{"compound": "Hf3TiP4 (hafnium titanium phosphide)", "space_group": "P3m1", "system": "(11-20) surface, d_slab = 3.6 Å", "method": "DFT (r2SCAN)", "mean nearest-neighbour (NN) spacing [Å]": 2.476, "slab thickness d between the centres of the outermost atoms [Å]": 2.408, "min. internuclear distance [Å]": 2.415}
{"compound": "dihafnium silicide (Hf2Si)", "system": "(100)-oriented film, thickness ~10 Å, Ti replacing the outermost Hf atoms", "method": "DFT (PBEsol)", "mean nearest-neighbour (NN) spacing [Å]": 2.649, "thickness excluding van der Waals radii [Å]": 7.856, "substituent–host nearest-neighbor distance in the film [Å]": 2.565}
{"compound": "Ba-Au-Sn compound BaAuSn", "space_group": "P-6m2", "system": "(11-20) surface, d_slab = 12.2 Å", "method": "DFT (PBEsol)", "mean nearest-neighbour (NN) spacing [Å]": 2.969, "slab thickness d between the centres of the outermost atoms [Å]": 10.15, "min. internuclear distance [Å]": 2.715}
{"compound": "V-Mo-Cr compound V4Mo4Cr", "space_group": "I4/mmm", "system": "(110) surface, d_slab = 6.4 Å", "method": "DFT (r2SCAN)", "mean nearest-neighbour (NN) spacing [Å]": 2.545, "slab thickness d between the centres of the outermost atoms [Å]": 4.177, "min. internuclear distance [Å]": 2.466}
{"compound": "LaFeSi3", "space_group": "I4mm", "system": "(100) surface, 4.1 Å film", "method": "DFT (r2SCAN)", "mean nearest-neighbour (NN) spacing [Å]": 2.542, "slab thickness d between the centres of the outermost atoms [Å]": 2.215, "min. internuclear distance [Å]": 2.358}
{"compound": "ZrPd2O6", "space_group": "P-31m", "system": "(11-20) surface, 7.6 Å film", "method": "hybrid DFT (HSE06)", "mean nearest-neighbour (NN) spacing [Å]": 1.946, "slab thickness d between the centres of the outermost atoms [Å]": 6.670, "min. internuclear distance [Å]": 1.901}
{"compound": "ErSF", "space_group": "P4/nmm", "system": "(100) surface, 3.7 Å film", "method": "DFT (PBEsol)", "remark": "not the ground state", "mean nearest-neighbour (NN) spacing [Å]": 2.416, "slab thickness d between the centres of the outermost atoms [Å]": 2.914, "min. internuclear distance [Å]": 2.313}
{"compound": "Fe-Pd-Ni compound Fe4PdNi5", "space_group": "Pmmm", "system": "(110) surface, d_slab = 4.1 Å", "method": "DFT (PBEsol)", "mean nearest-neighbour (NN) spacing [Å]": 2.386, "slab thickness d between the centres of the outermost atoms [Å]": 2.251, "min. internuclear distance [Å]": 2.344}
{"compound": "Ca-Ag-Ga compound CaAgGa4", "space_group": "C2/m", "system": "(110) surface, d_slab = 10.2 Å", "method": "DFT (r2SCAN)", "mean nearest-neighbour (NN) spacing [Å]": 2.658, "slab thickness d between the centres of the outermost atoms [Å]": 9.151, "min. internuclear distance [Å]": 2.551}
{"compound": "SrAgP (strontium silver phosphide)", "space_group": "P6_3/mmc", "system": "(11-20) surface, d_slab = 4.4 Å", "method": "hybrid DFT (HSE06)", "mean nearest-neighbour (NN) spacing [Å]": 2.678, "slab thickness d between the centres of the outermost atoms [Å]": 2.453, "min. internuclear distance [Å]": 2.479}
{"compound": "Ta-Nb-Co compound Ta2NbCo9", "space_group": "R-3m", "system": "(0001) surface, d_slab = 6.2 Å", "method": "DFT (PBEsol)", "mean nearest-neighbour (NN) spacing [Å]": 2.499, "slab thickness d between the centres of the outermost atoms [Å]": 4.059, "min. internuclear distance [Å]": 2.494}
{"compound": "Zr-Pd-Al compound Zr3Pd2Al", "space_group": "P4/mmm", "system": "(101) surface, d_slab = 11.7 Å", "method": "DFT (PBEsol)", "mean nearest-neighbour (NN) spacing [Å]": 2.804, "slab thickness d between the centres of the outermost atoms [Å]": 11.13, "min. internuclear distance [Å]": 2.757}